ordered InP0.5Sb0.5 in P3m1 by GGA-PBE => density of electronic states g(E) within roughly 0.4 eV on either side of the Fermi level 0.061 states/eV per atom
Ca3Au3PSb2 in P-6 by GGA-PBEsol => density of electronic states g(E) within roughly 0.4 eV on either side of the Fermi level 0.140 states/eV per atom
Th5Bi3 in P63/mcm, La replacing Th (La_Th) (8-fold site), 1 out of 20 by r2SCAN meta-GGA => density of electronic states g(E) within roughly 0.4 eV on either side of the Fermi level 1.124 states/eV per atom
2H-BaCoO3, neutral vacancy on the Co sublattice (V_Co), simulation box of 30 atoms by r2SCAN meta-GGA => density of electronic states g(E) within roughly 0.4 eV on either side of the Fermi level 0.382 states/eV per atom, degree of spin polarisation around E_F -98.70 %, net spin magnetic moment per cell 8.996 μB, maximum spin magnetic moment on a single atom 1.385 μB
HfZrSe3Te in Pm, In substituting for Zr, 1 in 4 by GGA-PBE (remark: doubtful) => density of electronic states g(E) within roughly 0.4 eV on either side of the Fermi level 0.186 states/eV per atom
ordered W0.5Mo0.5Al5 in P312, Cd replacing Al (Cd_Al) (site 2 of 5), 1 out of 30 by LAK => density of electronic states g(E) within roughly 0.4 eV on either side of the Fermi level 0.195 states/eV per atom
ZrV2 in I41/amd, Hf replacing Zr (Hf_Zr), -1.2% equibiaxial strain parallel to (001), Hf doping level 25% by DFT-LDA => density of electronic states g(E) within roughly 0.4 eV on either side of the Fermi level 1.782 states/eV per atom
ordered Hf0.25Zr0.75N in P-1, neutral vacancy on the N sublattice (V_N) (next to 1 Hf and 5 Zr), simulation box of 32 atoms by TPSS => density of electronic states g(E) within roughly 0.4 eV on either side of the Fermi level 0.328 states/eV per atom
ZrTi2C3 in P-3m1 by GGA-PBEsol => density of electronic states g(E) within roughly 0.4 eV on either side of the Fermi level 0.164 states/eV per atom
Ru3Al in Fm-3m by r2SCAN meta-GGA => density of electronic states g(E) within roughly 0.4 eV on either side of the Fermi level 1.106 states/eV per atom
TiB in Pnma, Hf replacing Ti (Hf_Ti), 1 out of 16 by r2SCAN meta-GGA => density of electronic states g(E) within roughly 0.4 eV on either side of the Fermi level 0.486 states/eV per atom
Cu3Au-type PtCu3 by GGA-PBE => density of electronic states g(E) within roughly 0.4 eV on either side of the Fermi level 0.425 states/eV per atom
InMn2AlGe2 in P4mm, Si substituting for Ge (next to 1 Al, 4 In and 4 Mn), 25% Si by WC => density of electronic states g(E) within roughly 0.4 eV on either side of the Fermi level 0.540 states/eV per atom, degree of spin polarisation around E_F -21.23 %, net spin magnetic moment per cell 7.489 μB, maximum spin magnetic moment on a single atom 1.887 μB
FePd3Cu3Al in P-4m2, Ga substituting for Cu (next to 4 Al, 4 Cu and 4 Pd), 8.33% Ga by GGA-PBEsol => density of electronic states g(E) within roughly 0.4 eV on either side of the Fermi level 0.632 states/eV per atom, degree of spin polarisation around E_F -54.17 %, net spin magnetic moment per cell 13.86 μB, maximum spin magnetic moment on a single atom 3.072 μB
CrTi5ZrN7 in I4mm by GGA-PBEsol => density of electronic states g(E) within roughly 0.4 eV on either side of the Fermi level 0.416 states/eV per atom, degree of spin polarisation around E_F 1.57 %, maximum spin magnetic moment on a single atom 1.888 μB
ordered Ta0.5Nb0.5Se4 in P422 by LDA (VWN) => density of electronic states g(E) within roughly 0.4 eV on either side of the Fermi level 0.277 states/eV per atom
MgCu2-type SrAl2 in Fd-3m, neutral Sr vacancy, 24-atom cell by GGA-PBE => density of electronic states g(E) within roughly 0.4 eV on either side of the Fermi level 0.541 states/eV per atom
TaMoSe4 in P-6m2, vanadium replacing Mo, -0.75% (0001) epitaxial strain, dopant fraction 1/4 by DFT-LDA (remark: doubtful) => density of electronic states g(E) within roughly 0.4 eV on either side of the Fermi level 0.516 states/eV per atom
D023 HfAl3 in I4/mmm by r2SCAN+SOC => density of electronic states g(E) within roughly 0.4 eV on either side of the Fermi level 0.257 states/eV per atom
Hf2TiCN2 in P3m1, neutral vacancy on the Ti sublattice (V_Ti), simulation box of 24 atoms by GGA-PBEsol => density of electronic states g(E) within roughly 0.4 eV on either side of the Fermi level 0.166 states/eV per atom
ordered Ta0.5Nb0.5Al3 in C2/m by SCAN => density of electronic states g(E) within roughly 0.4 eV on either side of the Fermi level 0.138 states/eV per atom
CoNi4Si5 in Cmmm by SCAN => density of electronic states g(E) within roughly 0.4 eV on either side of the Fermi level 0.320 states/eV per atom
Ta4C3Si in P63/mmc, As substituting for Si, 16.7% As by r2SCAN+D3(BJ) => density of electronic states g(E) within roughly 0.4 eV on either side of the Fermi level 0.325 states/eV per atom
Sn5C3 in P-43m by r2SCAN meta-GGA => density of electronic states g(E) within roughly 0.4 eV on either side of the Fermi level 0.226 states/eV per atom
KHgSb in P-6m2, Ag replacing Hg (Ag_Hg), 1 out of 8 by GGA-PBE (remark: doubtful) => density of electronic states g(E) within roughly 0.4 eV on either side of the Fermi level 0.194 states/eV per atom
W4Ge3Si5 in Amm2, neutral W vacancy (next to 6 Ge and 4 Si), 24-atom cell by GGA-PBEsol => density of electronic states g(E) within roughly 0.4 eV on either side of the Fermi level 0.241 states/eV per atom
AgAl4 in P-6m2, Sn replacing Al (Sn_Al) (site 3 of 5), 1 out of 32 by GGA-PBEsol => density of electronic states g(E) within roughly 0.4 eV on either side of the Fermi level 0.384 states/eV per atom
Ti2CGe MAX phase in P63/mmc, Al replacing Ge (Al_Ge), Al doping level: 12.5% by r2SCAN meta-GGA => density of electronic states g(E) within roughly 0.4 eV on either side of the Fermi level 0.384 states/eV per atom
TaNbCo3Ga in P-6m2 by AM05 => density of electronic states g(E) within roughly 0.4 eV on either side of the Fermi level 1.214 states/eV per atom
NbWSSe3 in P3m1, V substituting for W, 1 in 4 by GFN1-xTB (tight binding) => density of electronic states g(E) within roughly 0.4 eV on either side of the Fermi level 0.736 states/eV per atom
Ta3Al5 in P4/mmm, neutral vacancy on the Ta sublattice (V_Ta) (site 3 of 3), simulation box of 32 atoms by GGA-PBE => density of electronic states g(E) within roughly 0.4 eV on either side of the Fermi level 0.385 states/eV per atom
Y4Ge3 in I-43d by optB86b-vdW => density of electronic states g(E) within roughly 0.4 eV on either side of the Fermi level 0.444 states/eV per atom